harmonic transition-state theory on rev-vdW-DF2 run on CH3C(O)CHC(CH2)O(a) → CH2C(O)CHC(CH2)O(a) + H(a) on the Ru(10-11) facet (remark: this method missed its lab check on barriers) finished: log₁₀ of the forward rate constant kf (s⁻¹) at 200 °C = 11.1, log₁₀ of the forward rate constant kf (s⁻¹) at 300 °C = 11.4, log₁₀ of the forward rate constant kf (s⁻¹) at 400 °C = 11.6, log10 of the reverse reaction rate per site in s⁻¹ at unit coverages and 300 °C = 6.5
harmonic transition-state theory on optB88-vdW//rev-vdW-DF2 run on the reaction PF3* → PF2* + F* on Co(0001) (remark: the same calculation in rev-vdW-DF2 missed its lab check on barriers) finished: log₁₀ of the forward rate constant kf (s⁻¹) at 200 °C = 2.0, log₁₀ of the forward rate constant kf (s⁻¹) at 300 °C = 3.9, log₁₀ of the forward rate constant kf (s⁻¹) at 400 °C = 5.2, log10 of the reverse reaction rate per site in s⁻¹ at unit coverages and 300 °C = 4.2, reactive sticking coefficient at 300 °C (log10) = -0.4
harmonic transition-state theory on r2SCAN+rVV10//rev-vdW-DF2 run on the reaction CH3CHOH* → CH2CHOH* + H* on Cu(111) (remark: the same calculation in rev-vdW-DF2 missed its lab check on barriers) finished: log₁₀ of the forward rate constant kf (s⁻¹) at 200 °C = 5.6, log₁₀ of the forward rate constant kf (s⁻¹) at 300 °C = 7.2, log₁₀ of the forward rate constant kf (s⁻¹) at 400 °C = 8.2, log10 of the reverse reaction rate per site in s⁻¹ at unit coverages and 300 °C = 4.7
harmonic transition-state theory on rev-vdW-DF2 run on reaction Ir(EtCp)(cod)* → Ir(cod)* + (EtCp)* on Ir(111) precovered with 5.6 NH per nm², 1.61 nm² cell, cod: 1,5-cyclooctadiene (remark: this method missed its lab check on clean surfaces' barriers; the layer has a lower arrangement that the search missed; the layer rearranges into a higher form than its reference, and a lower one may exist; the search may have missed a lower arrangement of the layer; the path may rise further; only an estimate, as no saddle converged; may be too fast, as any rise to the separated fragments isn't counted) finished: log₁₀ of the forward rate constant kf (s⁻¹) at 200 °C = -8.7, log₁₀ of the forward rate constant kf (s⁻¹) at 300 °C = -5.0, log₁₀ of the forward rate constant kf (s⁻¹) at 400 °C = -2.4, base-10 logarithm of the reaction probability per incident gas molecule at 300 °C, if not blocked by the layer = -14.1